{"compound": "BiNaSeTe(112̄0)", "space_group": "R3m", "system": "6.5 Å thin film", "method": "HSE06", "E_vac − E_VBM [eV]": 5.1}
{"compound": "TiCdBr₆", "system": "ultrathin sheet", "method": "HSE03", "E_vac − E_VBM [eV]": 7.7}
{"compound": "AlLaTe₃(100)", "space_group": "I4̄m2", "system": "8.8 Å thin film", "method": "PBE+D3(BJ)", "E_vac − E_VBM [eV]": 5.5}
{"compound": "Li₃Sb(112̄0)", "space_group": "P6₃/mmc", "system": "11.4 Å thin film", "method": "LDA", "E_vac − E_VBM [eV]": 4.4, "experimental value": "Li3Sb (α, Na3As type, P63/mmc): ionisation energy 3.9 eV (photoemissive threshold)"}
{"compound": "rocksalt CaSe(001)", "system": "14.9 Å thin film", "method": "HSE06@PBE", "E_vac − E_VBM [eV]": 5.4}
{"compound": "galena (PbS)", "system": "(001) face, 5.9 Å thin film", "method": "PBEsol", "E_vac − E_VBM [eV]": 4.4, "experimental value": "PbS (Fm-3m): ionisation energy 5 eV (photoemission threshold)"}
{"compound": "In₃PAs₂(010)", "space_group": "Imm2", "system": "19.2 Å thin film", "method": "TPSS", "E_vac − E_VBM [eV]": 4.9}
{"compound": "Al2TeS", "system": "sheet", "method": "r2SCAN", "remark": "doubtful", "E_vac − E_VBM [eV]": 5.2}
{"compound": "Ge₂BiSbTe₅(010)", "space_group": "Cm", "system": "12.1 Å thin film", "method": "LDA", "E_vac − E_VBM [eV]": 4.8}
{"compound": "WS2", "system": "sheet", "method": "PBEsol", "E_vac − E_VBM [eV]": 5.8}
{"compound": "Sn₂Pb₂Se₃S", "system": "ultrathin sheet", "method": "PBEsol", "remark": "doubtful", "E_vac − E_VBM [eV]": 4.0}
{"compound": "Pt₂SSe₃", "space_group": "Cm", "system": "ultrathin sheet, 1-layer", "method": "rev-vdW-DF2", "remark": "doubtful", "E_vac − E_VBM [eV]": 6.2}